Simulation summary

Crystal, Space group, Case, Method, Result
hafnium nitride Hf3N4, "Fd-3m, cubic", "temperature: 300, bands: hse06, carriers: electrons, doping: 19", perturbation theory (r2SCAN), "electronic permittivity, as AMSET was given it 8.0"
gallium aluminum sulfide GaAlS2, "P3m1, trigonal", "temperature: 300, bands: hse06, carriers: holes, doping: 19", perturbation theory (r2SCAN), "electronic permittivity, as AMSET was given it 5.5"
Be4WO7, F-43m, -, perturbation theory (r2SCAN), "electronic permittivity, as AMSET was given it 3.9"
Ga2Al4O9, C2/c, "temperature: 300, bands: hse06, carriers: holes, doping: 19", perturbation theory (r2SCAN), "electronic permittivity, as AMSET was given it 3.4"
ZnICl, P42/nmc, "temperature: 300, bands: hse06, carriers: holes, doping: 19", perturbation theory (r2SCAN), "electronic permittivity, as AMSET was given it 3.6"
ErTeI, Pmmn, "temperature: 300, carriers: holes, doping: 19", perturbation theory (PBEsol), "electronic permittivity, as AMSET was given it 6.7"
RbBrCl, I4/mmm, -, r2SCAN, "electronic permittivity, as AMSET was given it 3.2; holes' deformation potential 1.2 eV; mobility of holes at 300 K by AMSET along the second-best axis 1 cm²/(V s); share of polar phonons in the pure crystal's scattering of holes at 300 K 98 %; conductivity with 10¹⁹ holes per cm³ at 300 K by AMSET 3 S/cm; mobility with 10¹⁹ holes per cm³ at 300 K by AMSET 2 cm²/(V s)"
thorium phosphide Th3P4, "I-43d, cubic", -, perturbation theory (r2SCAN), "electronic permittivity, as AMSET was given it 18.8"